DFT results

compound & space group & method & surface energy by the RPA [J/m²] \\
\hline
Ni$_{3}$Cd$_{2}$Ga$_{2}$ & I4/mmm & RPA on RPBE's orbitals, for r²SCAN's lowest face & 0.97 \\
BiSe (bismuth monoselenide) & R3m & RPA on RPBE's orbitals, for r²SCAN+D4's lowest face & 0.18 \\